First-principles data

Bi3Al2GaInAs (Cm, #8), gap: HSE06 by r²SCAN, with independent particles → absorber thickness for OD = 3 at λ = 193 nm 53 nm, Re(ñ) of the film at 193 nm 0.86, film k at 193 nm 2.14
Sr3In4Ga2As6 (P63mc), gap: HSE06 by r²SCAN with the gap of HSE06, with independent particles → absorber thickness for OD = 3 at λ = 193 nm 51 nm, Re(ñ) of the film at 193 nm 0.99, film k at 193 nm 2.23
Ta5Sn2Ge (I4/mcm), gap: HSE06 by r²SCAN, with independent particles → absorber thickness for OD = 3 at λ = 193 nm 48 nm, Re(ñ) of the film at 193 nm 2.30, film k at 193 nm 2.18